| Crystal | Symmetry | System | Method | Remark | Result |
|---|---|---|---|---|---|
| Sr3Pd4Bi2Sb2 | P-3m1 | - | r2SCAN | - | density of states N(E) averaged over approximately EF ± 0.4 eV 0.328 states/eV per atom |
| Y2ScAu | Imm2 | (010) surface, 12.7 Å film | LDA (VWN) | doubtful: it includes the strain energy of another functional's geometry | γ_surf 1.14 J m⁻² |
| GaNi4SbZr2 | P-3m1 | (10-10) surface plane, film thickness 7.1 Å | HSE03+SOC | - | theoretical E_gap 0.00 eV |
| AgAl3Ge2Sc3 | P-62m | - | r2SCAN+D3(BJ) | - | average volume per atom 17.6 Å³/atom |
| Fe4Ni5 | Immm | - | PBEsol+DMFT | - | largest screened d-shell local moment in the paramagnetic phase 2.047 μ_B; largest unscreened (instantaneous) d-shell local moment 2.485 μ_B |
| As2MgZr2 | P4/mbm | Ti on the Zr site, site fraction 1/12 | PBEsol | - | density of states N(E) averaged over approximately EF ± 0.4 eV 0.567 states/eV per atom |
| MgO4Ti2 | R3m | - | BEEF-vdW | - | density of states N(E) averaged over approximately EF ± 0.4 eV 0.450 states/eV per atom |
| B4LaRu4 | P42/n | Ce on the La site, site fraction 1/4 | r2SCAN | - | cell length a 7.535 angstrom; cell length c 3.995 angstrom; doped-site bond distance d_avg, averaged over the 16 nearest neighbours 3.068 angstrom; relative change in volume per atom -0.578 % |
| AlAuCaSr | Amm2 | (110) surface plane, film thickness 10.9 Å | r2SCAN | - | γ_surf 0.66 J m⁻² |
| SeSiY2 | P4/mmm | neutral Y monovacancy (next to 4 Se and 2 Si), 32 atoms per supercell, pure elements as reference | PBEsol | - | formation energy E_f 4.18 eV |
| AsIn6N5 | Cm | neutral H interstitial, 36 atoms per supercell, pure elements as reference | r2SCAN+D4 | - | formation energy E_f 0.32 eV |
| Ni3Se4V | P-43m | Cr on the vanadium site, site fraction 1/4 | AM05 | doubtful: it includes the strain energy of another functional's geometry | energy of substitution 0.83 eV |